First-principles data

crystalline InGaZnO4 (R3m) containing 4.9×10²⁰ cm⁻³ of substitutional Ti on 4% of the In positions, Ga and Zn on separate crystal planes, periodically arranged neutral dopants, cell fixed to the undoped r2SCAN one, spin-orbit interaction omitted by DFT-r2SCAN (remark: not checked against measurements) => band centre of the lowest Ti d band within the conduction band, measured from the valence band maximum 2.80 eV, E_min(Ti d, CB) − E_VBM 2.72 eV, top of the lowest resonant Ti d band in the CB, measured from the VBM 2.84 eV, percent occupancy of the lowest Ti d resonant level in the conduction band 0.0 %, titanium share of the lowest Ti d band in the conduction band 81 %